Computed values

VNi2Pb (space group Fm-3m) by GGA-PBE → ΔEf 0.21 eV per atom
ordered K₀.₇₅Li₀.₂₅Ge (space group Pnma) by optB86b-vdW (remark: doubtful: it includes the strain energy of another functional's geometry) → ΔEf -0.30 eV per atom
MgGeSe₂ (space group P3m1) by GGA-PBE → ΔEf -0.66 eV per atom
ordered Hg₀.₅Zn₀.₅Te (space group P4̄m2) by DFT-LDA → ΔEf -0.27 eV per atom
Ta5P6 (space group P63/mcm) by DFT-LDA (remark: doubtful: it includes the strain energy of another functional's geometry) → ΔEf -0.61 eV per atom
IrCo₇ (space group P6̄m2) by PET-OMat-S (machine-learned potential) → ΔEf 0.04 eV per atom
orthorhombic InS, started as P21/c by GGA-PBE (remark: doubtful: it includes the strain energy of another functional's geometry) → ΔEf -0.48 eV per atom [experiment: formation enthalpy -32 kcal/mol (298 K)]
CaHgGeSe₃ (space group P6̄) by MACE-MPA-0 (machine-learned potential) → ΔEf -0.59 eV per atom
Cd₆MgSeTe₆ (space group Cm) by r²SCAN → ΔEf -0.66 eV per atom
Cd₆HgTe₇ (space group R3m) by DFT-LDA → ΔEf -0.26 eV per atom
Rb4SrNi3F12 (space group R-3m) by PBE+U → ΔEf -2.91 eV per atom
BiAlO₃ (space group R3̄c) by PBE+D3(BJ) (remark: doubtful: it includes the strain energy of another functional's geometry) → ΔEf -2.19 eV per atom